Calculated properties

Q: What does HSE06 give for tetragonal BrCs$_{2}$HfI$_{5}$ in No. 107?
A: The theoretical maximum gap around the Fermi energy is 3.118 eV and the theoretical electronic gap between occupied and empty levels is 3.118 eV.

Q: What does SevenNet-l3i5 (machine-learned potential) give for $\mathrm{Hg_{Bi}}$ in eulytine (Bi$_{4}$O$_{12}$Si$_{3}$) (1 in 8)?
A: The substitution energy is 4.17 eV.

Task: estimate the PBEsol result for K2SbBr5 in C2.
Answer: theoretical energy band gap 1.52 eV

Q: What does r²SCAN give for the (100) face of tetragonal Cl$_{4}$Cs$_{2}$I$_{2}$Nb in No. 139 (11.6 Å film)?
A: The density of states within about 0.2 eV of the Fermi energy is 1.156 states/eV per atom.